crystal  space group  system  theory  remark  result
Te (tellurium)  P3₁21  +1% axial strain along [0001] at fixed cross-section  r2SCAN  -  energy relative to the unstrained cell 0.677 meV/atom; uniaxial stress, positive in tension 0.597 GPa
chalcopyrite-type zinc silicon diphosphide  -  +1.6% axial strain along [100] at fixed cross-section  r2SCAN  -  energy relative to the unstrained cell 2.122 meV/atom; uniaxial stress, positive in tension 2.343 GPa
PbTe  P63/mmc  +0.8% uniaxial strain along [11-20]  GAM  -  energy relative to the unstrained cell 0.213 meV/atom; uniaxial stress, positive in tension 0.259 GPa
L12 NbRh₃  -  biaxial ε_∥ = -3%, (111) plane  PET-OMat-S (machine-learned potential)  -  energy relative to the unstrained cell 49.45 meV/atom; mean in-plane stress, positive in tension -19.26 GPa
Ca₂LaNbO₆  R3  ε_biax = +2% in the (0001) plane, all other strains zero  PBEsol  -  energy relative to the unstrained cell 11.02 meV/atom; mean in-plane stress, positive in tension 5.949 GPa
Al₄GeIr₅  P4/mmm  +2% axial strain along [110] at fixed cross-section  HISS  -  energy relative to the unstrained cell 6.903 meV/atom; uniaxial stress, positive in tension 7.983 GPa
SnGeSiO6  P312  -3% biaxial strain in the (0001) plane  rigid-ion Morse (force field)  -  energy relative to the unstrained cell 32.19 meV/atom; mean in-plane stress, positive in tension -18.14 GPa
La₂Rh  R3̄m  biaxial ε_∥ = -2.4%, (0001) plane  PET-MAD-S 1.6 (machine-learned potential)  -  energy relative to the unstrained cell 8.595 meV/atom; mean in-plane stress, positive in tension -1.721 GPa
CdHg₂Te₄Zn  P4̄m2  biaxial ε_∥ = -1%, (110) plane  PET-OMat-S (machine-learned potential)  -  energy relative to the unstrained cell 0.977 meV/atom; mean in-plane stress, positive in tension -0.437 GPa
cotunnite hafnium(IV) oxide  Pnma  biaxial ε_∥ = +2.4%, (001) plane  r2SCAN+SOC  -  energy relative to the unstrained cell 14.75 meV/atom; mean in-plane stress, positive in tension 9.448 GPa
N₄SiSnZn₂  I4̄  biaxial ε_∥ = -2%, (001) plane  MACE-MPA-0 (machine-learned potential)  -  energy relative to the unstrained cell 5.829 meV/atom; mean in-plane stress, positive in tension -3.859 GPa
Al₃AsSb₂  P3m1  ε_biax = -2.4% in the (0001) plane, all other strains zero  MS0  -  energy relative to the unstrained cell 15.74 meV/atom; mean in-plane stress, positive in tension -3.988 GPa
Hg2Zn3SSe4  R3m  +2.4% biaxial strain in the (11-20) plane  PBEsol  -  energy relative to the unstrained cell 8.727 meV/atom; mean in-plane stress, positive in tension 2.393 GPa
BrCl₃CsMgRb  I4mm  biaxial ε_∥ = +1%, (001) plane  LAK  -  energy relative to the unstrained cell 0.804 meV/atom; mean in-plane stress, positive in tension 0.483 GPa
calcium metagermanate perovskite  Pnma  biaxial ε_∥ = -2.25%, (100) plane  PBEsol  -  energy relative to the unstrained cell 12.53 meV/atom; mean in-plane stress, positive in tension -8.822 GPa
Ba2OsBiO6  R-3  -1.5% uniaxial strain along [1-100]  HSE06  not the ground state; doubtful: the cells may differ in a second way, such as a distortion that only some of them made, so their differences needn't come from the stated change  energy relative to the unstrained cell 0.113 meV/atom; uniaxial stress, positive in tension -0.550 GPa
Ru₃Zn  P6̄m2  biaxial ε_∥ = -1%, (101̄0) plane  PET-OMat-S (machine-learned potential)  -  energy relative to the unstrained cell 3.703 meV/atom; mean in-plane stress, positive in tension -4.357 GPa
zinc-blende gallium mononitride  F4̄3m  +2.25% axial strain along [111] at fixed cross-section  TM  -  energy relative to the unstrained cell 6.989 meV/atom; uniaxial stress, positive in tension 8.212 GPa
SnSi3  P3m1  +1.5% biaxial strain in the (0001) plane, other dimensions held  r2SCAN  -  energy relative to the unstrained cell 6.263 meV/atom; mean in-plane stress, positive in tension 2.747 GPa
PbSe₂ (lead diselenide)  I4/mcm  +1.5% axial strain along [100] at fixed cross-section  GFN1-xTB (tight binding)  -  energy relative to the unstrained cell 2.467 meV/atom; uniaxial stress, positive in tension 2.236 GPa
Bi₁₂O₂₀Sn  I23  under uniaxial strain of -1.2% in the [111] direction  MACE-MPA-0 (machine-learned potential)  -  energy relative to the unstrained cell 0.439 meV/atom; uniaxial stress, positive in tension -0.695 GPa
GeSi₃  P6̄m2  biaxial ε_∥ = -1%, (0001) plane  PBEsol  -  energy relative to the unstrained cell 2.830 meV/atom; mean in-plane stress, positive in tension -2.231 GPa
rock-salt magnesium monoxide  -  under uniaxial strain of +0.5% in the [111] direction  LDA  -  energy relative to the unstrained cell 0.260 meV/atom; uniaxial stress, positive in tension 1.806 GPa
wurtzite aluminium nitride  -  under uniaxial strain of +0.5% in the [0001] direction  LDA  -  energy relative to the unstrained cell 0.267 meV/atom; uniaxial stress, positive in tension 1.668 GPa
TlCoCl₃ (thallium cobalt trichloride)  P6₃/mmc  biaxial ε_∥ = -2.4%, (101̄0) plane  PET-OMat-S (machine-learned potential)  -  energy relative to the unstrained cell 3.858 meV/atom; mean in-plane stress, positive in tension -1.092 GPa
Cd₃Mg₂Te₅  R3m  ε_biax = -3% in the (101̄0) plane, all other strains zero  PET-OMat-S+D3(BJ) (machine-learned potential)  -  energy relative to the unstrained cell 17.51 meV/atom; mean in-plane stress, positive in tension -2.921 GPa
CaMgSe2  P4/mmm  -1% biaxial strain in the (100) plane  r2SCAN  -  energy relative to the unstrained cell 1.890 meV/atom; mean in-plane stress, positive in tension -1.258 GPa
KO₄TaTl₂  Cm  biaxial ε_∥ = -1%, (001) plane  r2SCAN  -  energy relative to the unstrained cell 0.741 meV/atom; mean in-plane stress, positive in tension -0.568 GPa
Al₄GaInN₃P₃  Cm  under uniaxial strain of -1.5% in the [100] direction  SevenNet-l3i5 (machine-learned potential)  -  energy relative to the unstrained cell 1.113 meV/atom; uniaxial stress, positive in tension -1.487 GPa
AlBN2  R3m  +0.75% uniaxial strain along [0001]  r2SCAN  -  energy relative to the unstrained cell 0.913 meV/atom; uniaxial stress, positive in tension 5.109 GPa
InAl4N2P3  R3m  +3% biaxial strain in the (10-10) plane  SevenNet-l3i5 (machine-learned potential)  -  energy relative to the unstrained cell 13.04 meV/atom; mean in-plane stress, positive in tension 4.053 GPa
BiNa₂O₆Ta  R3  biaxial ε_∥ = +1.6%, (0001) plane  rev-vdW-DF2  -  energy relative to the unstrained cell 3.901 meV/atom; mean in-plane stress, positive in tension 3.408 GPa